Simulation summary

tetragonal InMg₄Ba₂Ge₃ (P4̄m2, no. 115); r²SCAN; NN Mg–Ge separation: 2.68 Å; NN Mg–In separation: 2.87 Å; NN Ba–Ge separation: 3.57 Å